First-principles data

formula & space group & system & method & remark & result & experiment \\
\hline
hexagonal Sc$_{3}$C$_{2}$Sb & P6$_{3}$/mmc, No. 194 & neutral scandium vacancy (6-fold site), 36-atom cell, from the pure elements & MS-B86bl & doubtful: it includes the strain energy of another functional's geometry & formation energy 8.3 eV & - \\
Au6Ag & P4/mmm & - & HSE06 & - & density of states within about 0.4 eV of the Fermi level 0.207 states/eV per atom & - \\
tetragonal Au$_{2}$AgZn(110) surface & P4/mmm, No. 123 & 4.2 Å film & r2SCAN & - & theoretical band gap 0.0 eV & - \\
rhombohedral NiCu$_{2}$Sn$_{4}$ & R$\bar{3}$m, No. 166 & cobalt at the copper position, 1 in 8 & r2SCAN+rVV10 & - & density of states within about 0.4 eV of the Fermi level 0.400 states/eV per atom & - \\
orthorhombic HfNb$_{2}$TiO$_{8}$(100) surface & Imm2, No. 44 & 10.1 Å film & HSE06 & - & theoretical band gap 0.0 eV & - \\
monoclinic MgBeSe$_{2}$ & Cm, No. 8 & arsenic at the selenium position (next to 1 Be), 1 in 24 & HSE06 & - & theoretical widest gap near the Fermi level 1.786 eV; theoretical gap between filled and empty levels 1.223 eV; net spin moment of the cell 1 μB; largest spin moment on one atom 0.302 μB & - \\
orthorhombic MoRu$_{5}$ & Amm2, No. 38 & niobium at the molybdenum position, 1 in 6 & PBEsol & - & substitution energy -0.1 eV & - \\
MgSnZn2O4 & Cm & (010) surface, 8.4 Å film & LDA & - & electron affinity 3.4 eV & - \\
tetragonal BaMg$_{2}$As$_{2}$ & I4/mmm, No. 139 & neutral lithium interstitial, 45-atom cell, from the pure elements & OFR2 & doubtful: it includes the strain energy of another functional's geometry & formation energy 1.1 eV & - \\
tetragonal Ti$_{3}$Ta$_{2}$NbRu$_{6}$ & I4/mmm, No. 139 & neutral ruthenium vacancy (next to 2 Nb, 2 Ta and 4 Ti), 24-atom cell, from the pure elements & rev-vdW-DF2 & doubtful: it includes the strain energy of another functional's geometry & formation energy 1.6 eV & - \\
orthorhombic Co$_{21}$NiPt$_{2}$ & Immm, No. 71 & - & r2SCAN & - & formation energy 0.0 eV per atom & - \\
orthorhombic RhNi$_{3}$Si$_{2}$ & Pmc2$_{1}$, No. 26 & - & SevenNet-l3i5 (machine-learned potential) & - & volume 12 Å³ per atom & - \\
trigonal HgZn$_{2}$S$_{2}$Se(11$\bar{2}$0) surface & P3m1, No. 156 & 4.0 Å film & PBEsol & - & surface energy 0.3 J/m² & - \\
orthorhombic strontium selenate(100) surface & Cmcm, No. 63 & 11.2 Å film & HSEsol & doubtful: it includes the strain energy of another functional's geometry & surface energy 0.3 J/m² & - \\
triclinic ZnTe$_{2}$V$_{2}$O$_{10}$ & P$\bar{1}$, No. 2 & neutral oxygen vacancy (site 1 of 5), 30-atom cell & HSE06 & - & theoretical gap between filled and empty levels 2.123 eV; net spin moment of the cell 2 μB & - \\
hexagonal TaMo$_{3}$Se$_{6}$Te$_{2}$ & P$\bar{6}$m2, No. 187 & indium at the molybdenum position (site 2 of 2), 16.7% In & optB88-vdW & - & density of states within about 0.4 eV of the Fermi level 0.353 states/eV per atom & - \\
tetragonal Y$_{2}$Sb(100) surface & P4/nmm, No. 129 & 11.0 Å film & HSE06 & - & theoretical band gap 0.0 eV & - \\
MgCdTe2 & Cm & - & PBEsol & - & volume 34 Å³ per atom & - \\
monoclinic In$_{3}$Al$_{2}$NP$_{4}$(010) surface & Cm, No. 8 & 3.9 Å film & r2SCAN+rVV10 & - & surface energy 0.8 J/m² & - \\
orthorhombic La$_{4}$GeP$_{2}$ & Cmcm, No. 63 & - & PBEsol & - & bulk modulus 61 GPa & - \\
tetragonal SrCa$_{2}$Al(110) surface & P4mm, No. 99 & 5.4 Å film & r2SCAN & - & mean distance to the nearest neighbour 3.316 Å; distance between the film's outermost nuclei 3.010 Å; shortest distance between two atoms 3.071 Å & - \\
NbRhP & Pnma & neutral P vacancy, 24-atom cell & r2SCAN & - & density of states within about 0.4 eV of the Fermi level 0.531 states/eV per atom & - \\
rhombohedral BaPdZnAl & R3m, No. 160 & - & HSE06 & doubtful: it includes the strain energy of another functional's geometry & formation energy -0.6 eV per atom & - \\
trigonal CsMgTlCl$_{6}$(11$\bar{2}$0) surface & P312, No. 149 & 6.6 Å film & r2SCAN & - & surface energy 0.1 J/m² & - \\
monoclinic Si$_{5}$Ge$_{2}$CSn$_{2}$ & Cm, No. 8 & - & PBEsol & - & formation energy 0.2 eV per atom & - \\
orthorhombic Cd$_{2}$SSe & I2$_{1}$2$_{1}$2$_{1}$, No. 24 & neutral selenium vacancy (site 1 of 2), 32-atom cell & DD-RSH-CAM & - & theoretical widest gap near the Fermi level 1.964 eV; theoretical gap between filled and empty levels 1.964 eV & - \\
monoclinic rhodium diarsenide(001) surface & P2$_{1}$/c, No. 14 & 5.6 Å film & HSE06 & - & theoretical band gap 0.0 eV & bulk RhAs2 (P21/c): optical gap = 1.15 eV (300 K, direct) \\
tetragonal Nb$_{2}$PtNi & P4/mmm, No. 123 & aluminum at the nickel position, 1 in 8 & PBEsol & - & substitution energy -0.4 eV & - \\
cubic perovskite strontium ferrate(IV) & - & - & PBEsol & - & density of states within about 0.4 eV of the Fermi level 0.243 states/eV per atom; spin polarisation near the Fermi level -34.63 %; largest spin moment on one atom 2.658 μB & ordered moment = 2.7 μB (cubic perovskite, for Fe, 77 K, stoichiometric, helical order) \\
orthorhombic lithium disulfide & Fmmm, No. 69 & - & DD-r2SCANH & - & theoretical band gap 3.4 eV & - \\
monoclinic CaPb$_{2}$O$_{2}$Cl$_{2}$ & C2/m, No. 12 & 2D form, 1 layer & HSE06 & - & theoretical smallest direct gap 4.223 eV & - \\
WH & P-3m1 & - & AM05 & - & density of states within about 0.4 eV of the Fermi level 0.369 states/eV per atom & - \\